First-principles data

Crystal & Space group & Method & Result \\
\hline
C$_2$H$_4$N$_6$O & Pnn2 & r2SCAN+rVV10 & mean Bader charge on carbon atoms 1.60 e; mean Bader charge on hydrogen atoms 0.42 e; mean Bader charge on oxygen atoms -1.24 e; mean Bader charge on nitrogen atoms -0.61 e \\
La2YGe2 & P4/mbm & DFT-r2SCAN & mean Bader charge on lanthanum atoms 1.29 e; mean Bader charge on yttrium atoms 1.19 e; mean Bader charge on germanium atoms -1.88 e \\
Au$_6$CuPd$_2$ & C2/m & DFT-r2SCAN & mean Bader charge on palladium atoms 0.06 e; mean Bader charge on copper atoms 0.44 e; mean Bader charge on gold atoms -0.09 e \\
UCdPb$_2$S$_6$ & R3 & r2SCAN+rVV10 & mean Bader charge on lead atoms 1.14 e; mean Bader charge on cadmium atoms 1.04 e; mean Bader charge on uranium atoms 2.17 e; mean Bader charge on sulfur atoms -0.92 e \\
PdYGe$_3$ & Cmmm & DFT-r2SCAN & mean Bader charge on yttrium atoms 1.73 e; mean Bader charge on palladium atoms -0.95 e; mean Bader charge on germanium atoms -0.26 e \\
strontium hexaferrite (SrFe$_{12}$O$_{19}$) & - & r2SCAN+U & mean Bader charge on strontium atoms 1.67 e; mean Bader charge on iron atoms 1.89 e; mean Bader charge on oxygen atoms -1.28 e \\
SnIn$_2$CdBr$_6$ & P4mm & r2SCAN+rVV10 & mean Bader charge on cadmium atoms 1.07 e; mean Bader charge on indium atoms 0.77 e; mean Bader charge on tin atoms 1.21 e; mean Bader charge on bromine atoms -0.64 e \\
Co2P2O7 & C2/c & r2SCAN+U & mean Bader charge on cobalt atoms 1.49 e; mean Bader charge on phosphorus atoms 3.90 e; mean Bader charge on oxygen atoms -1.54 e \\